Computed values

[TASK on r2SCAN geometries] InGaZnO4 (R3m) with V on 11.1% of the Zn sites (1.4×10²¹ cm⁻³), crystal with Ga and Zn in separate layers, periodic array of neutral dopants, at the undoped r2SCAN lattice, no spin-orbit coupling (remark: not checked against measurements): electron Fermi energy referenced to the conduction band edge = 1.192 eV
[DFT-r2SCAN] orthorhombic Pmc2₁ MgZnO2 with Al at 1.3×10²¹ cm⁻³ on 6.25% of Mg sites, ordered alloy, periodic array of neutral dopants, at the undoped r2SCAN lattice, no spin-orbit coupling (remark: not checked against measurements): E_F − E_C (undoped host with the same number of electrons in jellium) = 1.101 eV
[HSE06 on r2SCAN geometries] heavily arsenic-doped ZnO (P63mc, 6.25% of the zinc replaced, 2.6×10²¹ dopant atoms/cm³), periodic array of neutral dopants, at the undoped r2SCAN lattice, site symmetry m, no spin-orbit coupling (remark: not checked against measurements; the Fermi level is uncertain): electron Fermi energy referenced to the conduction band edge = 1.311 eV
[TASK on r2SCAN+rVV10 geometries] γ-InSe (R3m) with Si on 3.12% of the In sites (5.3×10²⁰ cm⁻³), bulk layered crystal, periodic array of neutral dopants, site beside 3 Se and 1 In (in its layer's upper half, along z), at the undoped r2SCAN+rVV10 lattice, site symmetry 3m, no spin-orbit coupling (remark: not checked against measurements; another form is close in energy, and other methods may prefer it; the sampled k-points may miss some valleys): E_F − E_C (undoped host with the same number of electrons in jellium) = 0.687 eV
[DFT-r2SCAN] cubic BN (F-43m) doped with Si on 3.12% of the B sites (2.7×10²¹ cm⁻³), periodic array of neutral dopants, at the undoped r2SCAN lattice, no spin-orbit coupling (remark: not checked against measurements): electron Fermi energy referenced to the conduction band edge = 0.731 eV
[TASK on r2SCAN geometries] R3m-structured InGaZnO4 with 4.9×10²⁰ W atoms per cubic centimeter in place of 4% of its Zn atoms, crystal with Ga and Zn in separate layers, periodic array of neutral dopants, at the undoped r2SCAN lattice, site symmetry 3m, no spin-orbit coupling (remark: not checked against measurements): Fermi level relative to the conduction band minimum in the rigid-band model of the undoped host with the same number of electrons = 1.051 eV, Fermi-level density of states N(E_F) for the same number of electrons in rigid host bands = 1.7e+21 per eV per cm³
[TASK on r2SCAN geometries] Zn2SnO4 (P4122) with 6.25% of the Zn sites occupied by Ti (1.5×10²¹ cm⁻³), periodic array of neutral dopants, site beside 6 O, at the undoped r2SCAN lattice, site symmetry 2, no spin-orbit coupling (remark: not checked against measurements): Fermi level relative to the conduction band minimum in the rigid-band model of the undoped host with the same number of electrons = 1.286 eV, Fermi-level density of states N(E_F) for the same number of electrons in rigid host bands = 2.3e+21 per eV per cm³
[TASK on r2SCAN geometries] orthorhombic Pmc2₁ MgZnO2 with Ga at 1.3×10²¹ cm⁻³ on 6.25% of Zn sites, ordered alloy, periodic array of neutral dopants, at the undoped r2SCAN lattice, no spin-orbit coupling (remark: not checked against measurements): Fermi level relative to the conduction band minimum in the rigid-band model of the undoped host with the same number of electrons = 1.021 eV, Fermi-level density of states N(E_F) for the same number of electrons in rigid host bands = 2.3e+21 per eV per cm³
[LAK on r2SCAN geometries] Br-substituted ZnO (P63mc, O-site dopant fraction 1.39%, dopant density 5.9×10²⁰ cm⁻³), periodic array of neutral dopants, at the undoped r2SCAN lattice, no spin-orbit coupling (remark: not checked against measurements): Fermi level relative to the conduction band minimum in the rigid-band model of the undoped host with the same number of electrons = 0.835 eV, Fermi-level density of states N(E_F) for the same number of electrons in rigid host bands = 1.4e+21 per eV per cm³
[LAK on r2SCAN geometries] rutile-phase GeO2 (space group P42/mnm) with 1.04% of the O atoms replaced by H (7.5×10²⁰ cm⁻³), periodic array of neutral dopants, at the undoped r2SCAN lattice, no spin-orbit coupling (remark: not checked against measurements; the Fermi level is uncertain): electron Fermi energy referenced to the conduction band edge = 0.664 eV
[HSE06 on r2SCAN geometries] Si-substituted AlP (F-43m, 1.56% Si occupancy on the Al site, 3.8×10²⁰ cm⁻³), periodic array of neutral dopants, at the undoped r2SCAN lattice, no spin-orbit coupling (remark: not checked against measurements): E_F − E_C (undoped host with the same number of electrons in jellium) = 0.245 eV
[LAK on r2SCAN geometries] cubic SrTiO3 (Pm-3m) doped with La on 6.25% of the Sr sites (1.0×10²¹ cm⁻³), periodic array of neutral dopants, at the undoped r2SCAN lattice, no spin-orbit coupling (remark: not checked against measurements; forms that distort the whole host were lower): Fermi level relative to the conduction band minimum in the rigid-band model of the undoped host with the same number of electrons = 0.147 eV, Fermi-level density of states N(E_F) for the same number of electrons in rigid host bands = 1.3e+22 per eV per cm³
[DFT-r2SCAN] I_S-doped wurtzite CdS (P63mc, 2.78% of S sites, 5.5×10²⁰ cm⁻³), periodic array of neutral dopants, at the undoped r2SCAN+rVV10 lattice, no spin-orbit coupling (remark: not checked against measurements): E_F − E_C (undoped host with the same number of electrons in jellium) = 0.950 eV
[DFT-r2SCAN] heavily hafnium-doped GaN (P63mc, 2.78% of the gallium replaced, 1.2×10²¹ dopant atoms/cm³), periodic array of neutral dopants, at the undoped r2SCAN lattice, no spin-orbit coupling (remark: not checked against measurements): E_F − E_C (undoped host with the same number of electrons in jellium) = 1.343 eV
[LAK on r2SCAN geometries] R3m-structured InGaZnO4 with 4.9×10²⁰ Sn atoms per cubic centimeter in place of 4% of its Zn atoms, crystal with Ga and Zn in separate layers, periodic array of neutral dopants, at the undoped r2SCAN lattice, no spin-orbit coupling (remark: not checked against measurements): Fermi level relative to the conduction band minimum in the rigid-band model of the undoped host with the same number of electrons = 1.107 eV, Fermi-level density of states N(E_F) for the same number of electrons in rigid host bands = 1.7e+21 per eV per cm³
[TASK on r2SCAN geometries] GaP (F-43m) with S on 3.12% of the P sites (7.7×10²⁰ cm⁻³), periodic array of neutral dopants, at the undoped r2SCAN lattice, no spin-orbit coupling (remark: not checked against measurements; the sampled k-points may miss some valleys): E_F − E_C (undoped host with the same number of electrons in jellium) = 0.225 eV
[DFT-r2SCAN] In2O3 (Ia-3) with I on 2.08% of the O sites (9.5×10²⁰ cm⁻³), periodic array of neutral dopants, at the undoped r2SCAN lattice, no spin-orbit coupling (remark: not checked against measurements): E_F − E_C (undoped host with the same number of electrons in jellium) = 1.212 eV
[DFT-r2SCAN] F-43m phase of BAs with Se-for-As substitution at 3.12% of the As positions (doping level 1.1×10²¹ cm⁻³), periodic array of neutral dopants, at the undoped r2SCAN lattice, no spin-orbit coupling (remark: not checked against measurements): electron Fermi energy referenced to the conduction band edge = 0.283 eV
[DFT-r2SCAN] InN (P63mc) with Sn on 1.39% of the In sites (4.5×10²⁰ cm⁻³), periodic array of neutral dopants, at the undoped r2SCAN lattice, no spin-orbit coupling (remark: not checked against measurements): Fermi level relative to the conduction band minimum in the rigid-band model of the undoped host with the same number of electrons = 1.253 eV, Fermi-level density of states N(E_F) for the same number of electrons in rigid host bands = 1.1e+21 per eV per cm³
[TASK on r2SCAN geometries] F-43m phase of BAs with Sn-for-B substitution at 3.12% of the B positions (doping level 1.1×10²¹ cm⁻³), periodic array of neutral dopants, at the undoped r2SCAN lattice, no spin-orbit coupling (remark: not checked against measurements): Fermi level relative to the conduction band minimum in the rigid-band model of the undoped host with the same number of electrons = 0.313 eV, Fermi-level density of states N(E_F) for the same number of electrons in rigid host bands = 6.2e+21 per eV per cm³
[LAK on r2SCAN geometries] heavily molybdenum-doped ZnO (P63mc, 6.25% of the zinc replaced, 2.6×10²¹ dopant atoms/cm³), periodic array of neutral dopants, at the undoped r2SCAN lattice, site symmetry m, no spin-orbit coupling (remark: not checked against measurements; another form is close in energy, and other methods may prefer it; the Fermi level is uncertain): electron Fermi energy referenced to the conduction band edge = 1.638 eV
[DFT-r2SCAN] F-43m phase of AlAs with S-for-As substitution at 6.25% of the As positions (doping level 1.4×10²¹ cm⁻³), periodic array of neutral dopants, at the undoped r2SCAN lattice, no spin-orbit coupling (remark: not checked against measurements): Fermi level relative to the conduction band minimum in the rigid-band model of the undoped host with the same number of electrons = 0.485 eV, Fermi-level density of states N(E_F) for the same number of electrons in rigid host bands = 5.2e+21 per eV per cm³
[LAK on r2SCAN geometries] InAlP2 (P-4m2) with Te on 3.12% of the P sites (6.8×10²⁰ cm⁻³), ordered alloy, periodic array of neutral dopants, at the undoped r2SCAN lattice, no spin-orbit coupling (remark: not checked against measurements; the sampled k-points may miss some valleys): electron Fermi energy referenced to the conduction band edge = 0.248 eV
[HSE06 on r2SCAN geometries] fluorine-doped anatase TiO2 (I41/amd), 3.12% O-site substitution, 1.8×10²¹ cm⁻³, periodic array of neutral dopants, at the undoped r2SCAN lattice, no spin-orbit coupling (remark: not checked against measurements): E_F − E_C (undoped host with the same number of electrons in jellium) = 0.540 eV